Calculated properties

Calculations on regular As-As bond + Cl, near the Al2O3/In0.5Ga0.5As(001) interface, As-terminated (1.2 Å into the In0.5Ga0.5As from interface 1, the upper As-terminated (001) face of In0.5Ga0.5As against Al2O3) with DFT (r2SCAN) (remark: one site in one model; shallow levels aren't counted; the passivant doesn't stay bonded at the defect; includes a wider rearrangement of the stack) yield a charge state stable throughout the band gap of In0.5Ga0.5As of -1 e.